*CH₃CH(CH₂)CH₃ → *CH₃C(CH₂)CH₃ + *H on RuAl(100) (Al-terminated) by optB88-vdW//rev-vdW-DF2 (remark: not checked against measurements) -> reaction energy relative to isolated adsorbed species, without coadsorbate interactions 0.37 eV
splitting of Mo(CO)₂(NO)* into co-products Mo(CO)(NO)* and CO* on the (321) face of molybdenum by RPBE//rev-vdW-DF2 (remark: this method puts whole depositions too far uphill) -> reaction energy relative to isolated adsorbed species, without coadsorbate interactions -0.40 eV
clean W(110) surface, reaction Hf(NMe2)4 → C8H23HfN4* + H* (by C-H scission; Hf(NMe2)4 = tetrakis(dimethylamido)hafnium) at a full inhibitor layer of butyl(dimethylamino)dimethylsilane (bound by SiMe2(nBu)(NMe2) → SiC8H20N* + ½ H2; 2.0 per nm²), less one molecule per cell,, in-plane cell area 1.48 nm² by r2SCAN+rVV10 (remark: not checked against measurements; other bonds change too) -> reaction energy to the adsorbed products, relative to the separated reactants -1.65 eV
chlorine transfer to the surface (SiH₃Cl* → SiH₃* + Cl*) on Si-terminated CoSi₂(111) with an initial Si adatom density of 16.1 nm⁻², slab cell with a surface area of 1.12 nm² by RPBE//rev-vdW-DF2 (remark: not checked against measurements) -> reaction energy relative to isolated adsorbed species, without coadsorbate interactions -0.78 eV
reaction cod* → cyclo[CCH2CH2CHCHCH2CH2CH]* + H* on Ir(211), cod: 1,5-cyclooctadiene by r2SCAN+rVV10//rev-vdW-DF2 (remark: not checked against measurements) -> reaction energy relative to isolated adsorbed species, without coadsorbate interactions -0.59 eV
loss of one H atom from adsorbed H₂O to the Ru(0001) surface, leaving OH* and H*, at an oxygen precoverage of 11.8 atoms per nm², slab cell with a surface area of 1.02 nm² by rev-vdW-DF2 (remark: not checked against measurements; the layer rearranges into a higher form than its reference, and a lower one may exist) -> reaction energy relative to isolated adsorbed species, without coadsorbate interactions 0.77 eV
WO(OH)* → WO* + OH* on Si-terminated tetragonal WSi₂(112) by rev-vdW-DF2 (remark: this method puts whole depositions too far uphill) -> reaction energy relative to isolated adsorbed species, without coadsorbate interactions -0.26 eV
reaction Ni(acac)* → Ni(CH3C(O)CHC(CH2)O)* + H* on Ni(111), acac: acetylacetonate by optB88-vdW//rev-vdW-DF2 (remark: this method puts whole depositions too far uphill) -> reaction energy relative to isolated adsorbed species, without coadsorbate interactions -0.16 eV
disordered RuO₂ layer on Ru(0001), with 3.8 OH per nm² (a model of ruthenium's native oxide), reaction SiMe2(NMe2)2 → SiC6H18N2(H)* (in which the surface's O-H bond parts, with what it took from the surface in brackets; SiMe2(NMe2)2 = bis(dimethylamino)dimethylsilane), in-plane cell area 1.57 nm² by optB88-vdW//r2SCAN+rVV10 (remark: not checked against measurements; its electronic state is in doubt; one patch of a glass that a learned potential made) -> reaction energy to the adsorbed products, relative to the separated reactants -1.80 eV
BH₂OC(CF₃)(CHC(CF₃)(O))(ads) → BHOC(CF₃)(CHC(CF₃)(O))(ads) + H(ads) on Cu(111) by RPBE//rev-vdW-DF2 (remark: not checked against measurements) -> reaction energy relative to isolated adsorbed species, without coadsorbate interactions 0.10 eV
Si(111), with one F on each top Si atom, etch step (*Si)3SiF + F(g) → (*Si)2SiF2 + *Si• (F• breaking the Si-Si back bond), 1.15 nm² cell by rev-vdW-DF2//r2SCAN+rVV10 (remark: not checked against measurements; its electronic state is in doubt) -> ΔE from the separated reactants to the product -3.71 eV
β-Si₃N₄(0001) with mixed OH/NH termination (6.0 and 6.0 groups per nm², respectively), reaction O-H* + Hf(NMe2)4 → O-Hf(NMe2)3* + HNMe2 (Hf(NMe2)4 = tetrakis(dimethylamido)hafnium) at a full inhibitor layer of bis(dimethylamino)dimethylsilane (bound by SiMe2(NMe2)2 + H* → SiC4H12N* + C2H7N; 2.0 per nm²), in-plane cell area 1.50 nm² by optB88-vdW//r2SCAN+rVV10 (remark: not checked against measurements; the separated products may be too high; the slab has a lower form) -> net reaction energy with reactants and products at infinite separation 0.82 eV
dissociation of adsorbed CH₃C(O)N into adsorbed CH₃CO and N on Co(0001) by r2SCAN+rVV10//rev-vdW-DF2 (remark: not checked against measurements) -> reaction energy relative to isolated adsorbed species, without coadsorbate interactions 0.77 eV
surface reaction CHCHC* + O* ⟶ CCHC* + OH* on the Rh(211) slab by optB88-vdW//rev-vdW-DF2 (remark: not checked against measurements) -> reaction energy relative to isolated adsorbed species, without coadsorbate interactions 0.33 eV
surface reaction Al(CH₃)₂(ads) + TiI₄(ads) → Al(CH₃)₂I(ads) + TiI₃(ads) on Al-terminated Al₃Ti(110) by RPBE//rev-vdW-DF2 (remark: this method puts whole depositions too far uphill; an adsorbate has partly split) -> reaction energy relative to isolated adsorbed species, without coadsorbate interactions -0.03 eV
a-SiO₂ with a surface OH coverage of 4.1 per nm², reaction [C4H12NSi]* + Ru(chd)(CO)3 → [C4H12NSi]Ru(chd)(CO)2* + CO (Ru(chd)(CO)3 = tricarbonyl(1,3-cyclohexadiene)ruthenium) at a full inhibitor layer of bis(dimethylamino)dimethylsilane (bound by SiMe2(NMe2)2 + H* → SiC4H12N* + C2H7N; 2.1 per nm²), in-plane cell area 1.45 nm² by HSE06-D3(BJ)//r2SCAN+rVV10 (remark: not checked against measurements; one patch of a glass that a learned potential made; the slab has a lower form) -> reaction energy to the adsorbed products, relative to the separated reactants 0.73 eV